Q: What does r²SCAN (VASP) give for an interstitial copper atom at a (110)-oriented antiphase boundary in GaSb in No. 216 (charge state +1)?
A: The Bader charge of Cu at the lowest-energy site in the fault is 0.1 e, the minimum Cu–Ga separation for the most stable site within the fault is 2.615 Å, the Q_Bader(Cu), far from the fault is 0.1 e and the distance from Cu to its nearest Ga neighbor in the bulk-like region far from the fault is 2.579 Å.

Q: What does r²SCAN on r²SCAN+rVV10 geometries give for a surface Cu atom (bonded to 9 Cu, and to As of the adsorbate; level with the adsorbate-free surface's top heavy atom) beside intact adsorbed AsCl3 on pristine Cu(111) (1.14 nm⁻² coverage) (remark: at best metastable, as a reacted form is lower)?
A: The initial-state Bader charge of Cu (no core hole) is -0.07 e and the final-state Bader charge of Cu, including the core-hole charge is 0.42 e.

Q: What does r²SCAN give for copper interstitial in amorphous La₂Si₂O₇ (charge state 0, averaged over cells) (remark: a learned potential made the glass)?
A: The Bader charge of copper (Cu) at the saddle point of the diffusion hop is 0.21 e, the N↑ − N↓ at the saddle point of migration is 1 μB, the d_min(Cu–X), X = any atom, migration saddle point is 1.98 Å and the E_strain of the glass (transition state of migration) is 1.16 eV.

Q: What does r²SCAN give for copper interstitial in amorphous As₂Se₃ (for q = -1, averaged over cells with only the lowest-energy site of each counted) (remark: a learned potential made the glass; the guest binds to a flaw of the glass in some cells)?
A: The Bader partial charge of copper is 0.40 e and the total magnetisation is 0 μB.

Task: estimate the r²SCAN result for an extra Cu atom in amorphous Sc2O3 (charge +2, mean over cells' lowest sites) (remark: a learned potential made the glass).
Answer: Bader partial charge of copper 1.06 e and total magnetisation 1 μB

Q: What does r²SCAN give for an extra Cu atom in amorphous Ru80P20 (relaxed from the largest voids, mean over sites) (remark: a learned potential made the glass)?
A: The Q_B(Cu), relaxed site is 0.11 e, the Bader volume of Cu at its equilibrium site is 9.9 Å³, the local magnetic moment of Cu in the relaxed position is 0.0 μB and the minimum interatomic distance to Cu at its resting site is 2.26 Å.

Q: What does r²SCAN give for copper interstitial in amorphous HfO₂ (charge state 0, averaged over cells) (remark: a learned potential made the glass; charge or spin leaves the guest in some cells)?
A: The Bader charge of Cu in the initial state of the migration is 0.50 e, the total magnetic moment in the initial state of migration is 1 μB, the nearest-neighbor distance of Cu in the initial state of migration is 1.96 Å and the distortion energy of the amorphous matrix in the initial state of migration is 0.99 eV.

Task: estimate the r²SCAN result for copper interstitial in amorphous Ta₂N (relaxed from the largest voids, site-averaged) (remark: a learned potential made the glass).
Answer: net Bader charge on Cu at the saddle point of the lowest-barrier jump -0.64 e, Bader volume of Cu at the saddle point of the lowest-barrier hop 15.0 Å³, Cu magmom at the transition state of the easiest hop 0.0 μB and nearest-neighbour distance of Cu at the saddle point of the lowest-barrier hop 2.14 Å